Computed values

Within PBE, the (11-20) facet of ordered Cd0.5Hg0.5Se in P3m1, trigonal (4.4 Å thick layer) is found to have an ionization potential of 5.71 eV.
The (10-10) surface of Ga3PAs2 in P63mc (6.8 Å film) was studied in RPBE, where its ionization potential equals 4.79 eV.
The (11-20) facet of ordered Mg0.5Hg0.5S in R3m, rhombohedral (8.1 Å thick layer) was studied in PBEsol+D3(BJ), where its ionization potential equals 6.16 eV.
Within r²SCAN, the (110) facet of ordered PbSe0.5Te0.5 in P4mm, tetragonal (6.3 Å thick layer) is found to have an ionization potential of 4.61 eV.
The (110) facet of ordered Ge0.5Si0.5O2 in C222_1, orthorhombic (15.0 Å thick layer) was studied in HSE06@PBE, where its ionization potential equals 9.68 eV.
When ZnS (phase not stated) is measured, the ionisation energy is 7.5 eV (photothreshold). The (10-10) facet of hexagonal ZnS (6.6 Å thick layer) was studied in PBEsol, where its ionization potential equals 5.97 eV.
The (10-11) facet of PbSb2O6-type SrSb2O6 in P-31m, trigonal (3.5 Å thick layer) was studied in LDA, where its ionization potential equals 6.64 eV.
A nanosheet of ordered MoS1.5Se0.5 in P2_1/m, monoclinic (layer count 1) was studied in PBE+D3(BJ) (remark: doubtful), where its ionization potential equals 5.52 eV.
The (11-20) facet of ordered Cd0.5Zn0.5S0.5Se0.5 in R3m, rhombohedral (6.0 Å thick layer) was studied in PBE, where its ionization potential equals 5.84 eV.
Within MS2, a nanosheet of SnPtS4 in C2/m, monoclinic (2 layers thick) is found to have an ionization potential of 6.29 eV.
The (100) facet of AlNbO4 in P2_1, monoclinic (9.7 Å thick layer) was studied in HSE06, where its ionization potential equals 8.60 eV.
A nanosheet of AlCl3 in C2/m, monoclinic (layer count 1) was studied in r²SCAN+D4, where its ionization potential equals 8.29 eV.